DFT results

At the HSE12 level, the (001) surface plane of orthorhombic NbNi4 intermetallic in Imma (6.1 Å thin film) shows a density of electronic states g(E) within roughly 0.2 eV on either side of the Fermi level of 0.587 states/eV per atom.

According to HSE06, TiTaCN in R3m has a density of electronic states g(E) within roughly 0.2 eV on either side of the Fermi level of 0.274 states/eV per atom and a mean Fermi velocity ⟨vF⟩ of 7.931 10⁵ m/s.